First-principles data

| Compound | Case | Method | Remark | s-projected atomic spin population (PAW sphere) [electrons] | p-orbital spin population in the atom's PAW sphere [electrons] |
|---|---|---|---|---|---|
| amorphous InGaZnO₄ quenched at 270 K/ps | O atom (neighbours Zn at 1.93 Å (which has 4 O), Zn at 2.02 Å (4 O), Zn at 2.02 Å (4 O), Zn at 2.18 Å (5 O); 2.42 Å from the defect) with the most spin in its sphere at interstitial H (charge 0; as H on metal; nearest metals Zn at 1.7 Å, Zn at 1.7 Å, Zn at 2.6 Å, Zn at 2.7 Å and Zn at 3.0 Å) | LAK on r2SCAN geometries | a learned potential made the glass; this form is never the stable one in HSE06 | 0.008 | 0.220 |